Computed values

Crystal & Symmetry & Case & Method & Remark & Result & measured \\
\hline
Mg2SSe & P3m1 & at 6 GPa & PBE & - & effective mass of electrons 0.24 m0 & - \\
GeSi3O8 & C2 & - & rigid-ion Morse (force field) & - & cell volume per atom 14 Å³/atom & - \\
MoO3 & - & two-dimensional crystal, ε_biax = -0.75% in plane & PBEsol & doubtful & effective mass of electrons 0.52 m0 & - \\
IrRhAl6 & P-6m2, no. 187 & in the IrRhCu6 lattice & PBEsol & - & average DOS within approximately ±0.2 eV of the Fermi level 0.243 states/eV per atom & - \\
SiGe & Cm & +2.4% biaxial strain in the (001) plane & PBEsol & doubtful: the gap is so narrow that the bands may be crossed or inverted & computed bandgap energy 0.1 eV & Si0.5Ge0.5 (alloy, amorphous): optical gap = 1.43 eV (film, hydrogenated a-Si,Ge:H, about 50 at.% Ge, magnetron sputtered, Tauc plot) \\
CuNbO3 & Cmcm, no. 63 & - & MACE-MPA-0 (machine-learned potential) & - & formation energy per atom -1.9 eV atom⁻¹ & - \\
Co2InSb & P21 & - & BLYP & doubtful: the average over energy may be far from the value at the Fermi level itself, and can even change the other way & average DOS within approximately ±0.2 eV of the Fermi level 0.590 states/eV per atom & - \\
In5Al2As5Sb2 & R3m, no. 160 & - & rev-vdW-DF2 & doubtful: it includes the strain energy of another functional's geometry & formation energy per atom -0.2 eV atom⁻¹ & - \\
InGaN2 & P-4m2, no. 115 & - & PBE & - & cell volume per atom 14 Å³/atom & - \\
TiSi2O6 & C2, no. 5 & pressurized to 10 GPa & rigid-ion Morse (force field) & - & cell volume per atom 12 Å³/atom & - \\
NbSe2 & - & two-dimensional crystal, +2% uniaxial strain along the shortest lattice vector & WC & - & computed bandgap energy 0.0 eV & - \\
InNbS4 & Cmmm & at 8 GPa & PBE & - & cell volume per atom 21 Å³/atom & - \\
HgMg7Te8 & Pm & - & PBEsol & - & reciprocal of the direction-averaged inverse hole effective mass 0.372 m0 & - \\
Al2NP & R3m, no. 160 & - & PBE+D3(BJ) & - & formation energy per atom -0.7 eV atom⁻¹ & - \\
CdS & P63/mmc, no. 194 & - & PBE & - & energy relative to wurtzite 177.6 meV atom⁻¹ & - \\
TaWS2Se2 & - & sheet, -0.8% uniaxial strain in its plane, at right angles to a shortest lattice vector & r2SCAN & - & average DOS within approximately ±0.2 eV of the Fermi level 0.393 states/eV per atom; E_strain 0.864 meV atom⁻¹; uniaxial membrane stress (negative in compression) -0.955 N/m & - \\